| Compound | Case | Functional | Remark | Result |
|---|---|---|---|---|
| the reaction CH3CH2I* → CH3CHI* + H* on Ru(0001) precovered with 2.0 CH2CHCHCH2 per nm² | 1.02 nm² cell | rev-vdW-DF2 | this method missed its lab check on clean surfaces' barriers; an adsorbed state may be short-lived; only an estimate, as no saddle converged; further bonds break past the saddle; the top lies below the separated reactants or products | reverse activation barrier from the separately adsorbed products -0.85 eV |
| the reaction SiH2Cl2* → SiH2Cl* + Cl* on Ni/Si-terminated NiSi(111) precovered with 8.6 CO per nm² | 1.16 nm² cell | r²SCAN+rVV10//rev-vdW-DF2 | the same calculation in rev-vdW-DF2 missed its lab check on clean surfaces' barriers; the surface itself rearranges; the layer rearranges into a higher form than its reference, and a lower one may exist; the barrier may be too high, as the path starts above the reactants' lowest state | reverse activation barrier from the separately adsorbed products 3.20 eV |
| HCOOH(ad) → CHOH(ad) + O(ad) on EtCp/Rh(111) (EtCp precoverage 1.9 × 10¹⁴ cm⁻²) | supercell area of 1.57 nm² | RPBE//rev-vdW-DF2 | - | reverse activation barrier from the separately adsorbed products 0.86 eV |
| reaction AlH(CH3)2* → AlH(CH3)* + CH3* on Al/Ni-terminated NiAl(110) precovered with 2.4 dmap per nm² | 1.64 nm² cell, dmap: 1-dimethylamino-2-propoxide | rev-vdW-DF2 | this method missed its lab check on clean surfaces' barriers; the layer rearranges into a lower form than its reference; the layer has a lower arrangement that the search missed | reverse activation barrier from the separately adsorbed products 1.05 eV |
| SiH3CH3* → CH3* + SiH3* on I-precovered, Si-terminated Mo3Si(110) (5.9 I/nm²) | supercell area of 1.35 nm² | rev-vdW-DF2 | this method missed its lab check on clean surfaces' barriers; an adsorbed state may be short-lived; the layer rearranges into a higher form than its reference, and a lower one may exist | reverse activation barrier from the separately adsorbed products 0.26 eV |
| elementary step BH3* → BH2* + H* on O-covered Mo(110) with 10.7 preadsorbed O atoms per nm² | supercell area of 1.12 nm² | optB88-vdW//rev-vdW-DF2 | the same calculation in rev-vdW-DF2 missed its lab check on clean surfaces' barriers; the layer rearranges into a higher form than its reference, and a lower one may exist; the layer rearranges into a lower form than its reference; the layer has a lower arrangement that the search missed | reverse activation barrier from the separately adsorbed products 0.31 eV |
| the reaction CoCl2* → CoCl* + Cl* on Co/Si-terminated CoSi(100) precovered with 8.5 Cl per nm² | 1.17 nm² cell | rev-vdW-DF2 | this method missed its lab check on clean surfaces' barriers; the surface itself rearranges; the layer rearranges into a higher form than its reference, and a lower one may exist; an adsorbed state may be short-lived; the barrier may be too high, as the path starts above the reactants' lowest state; the products may have a lower form, or attract; only an estimate, as no saddle converged | reverse activation barrier from the separately adsorbed products 0.48 eV |
| dissociation of adsorbed H2 into 2 adsorbed H atoms on Ir(211) at an O precoverage of 9.1 nm⁻² | supercell area of 1.09 nm² | optB88-vdW//rev-vdW-DF2 | the same calculation in rev-vdW-DF2 missed its lab check on clean surfaces' barriers; the layer rearranges into a lower form than its reference; the layer has a lower arrangement that the search missed; the search may have missed a lower arrangement of the layer; the saddle is mainly another motion than the bond's breaking | reverse activation barrier from the separately adsorbed products 0.74 eV |
| SiH2I2* dissociation to SiHI2* + H* on the (10-12) face of Si-terminated NbSi2 carrying 7.8 CH3 per nm² | supercell area of 1.53 nm² | r²SCAN+rVV10//rev-vdW-DF2 | the same calculation in rev-vdW-DF2 missed its lab check on clean surfaces' barriers; the surface itself rearranges; the layer rearranges into a higher form than its reference, and a lower one may exist; an adsorbate has partly split; may include a further rebuilding of the surface | reverse activation barrier from the separately adsorbed products 1.72 eV |
| dissociation of adsorbed SiH4 into adsorbed SiH3 and adsorbed H on the Si-terminated (011) surface of PtSi (b < a < c setting) precovered with 6.3 Cl per nm² | supercell area of 1.58 nm² | RPBE//rev-vdW-DF2 | the surface itself rearranges | reverse activation barrier from the separately adsorbed products 0.51 eV; energy of the transition state relative to the gas-phase reactant 1.08 eV |
| decomposition of adsorbed AlH(CH3)2 to adsorbed Al(CH3)2 and adsorbed H on aluminum-terminated θ-CuAl2(001) with 6.8 preadsorbed iodine atoms per square nanometer | supercell area of 1.46 nm² | r²SCAN+rVV10//rev-vdW-DF2 | the same calculation in rev-vdW-DF2 missed its lab check on clean surfaces' barriers; the surface itself rearranges; the layer rearranges into a higher form than its reference, and a lower one may exist | reverse activation barrier from the separately adsorbed products 1.44 eV |
| reaction Si3H8* → SiH3SiH2SiH2* + H* on Si-terminated IrSi(011) (axes b < a < c) precovered with 2.5 CH2CHCH2 per nm² | supercell area of 1.57 nm² | optB88-vdW//rev-vdW-DF2 | the same calculation in rev-vdW-DF2 missed its lab check on clean surfaces' barriers; the layer rearranges into a higher form than its reference, and a lower one may exist; an adsorbate has partly split; an adsorbed state may be short-lived; the saddle has no imaginary mode on a rigid slab; the saddle is mainly another motion than the bond's breaking | reverse activation barrier from the separately adsorbed products 1.67 eV |